{"formula": "Ca5In2Sb6", "sg": "Pbam", "xc": "r²SCAN", "volume [Å^3/atom]": 30.8}
{"formula": "MgOsIr2", "sg": "Imm2", "xc": "r²SCAN", "volume [Å^3/atom]": 14.4}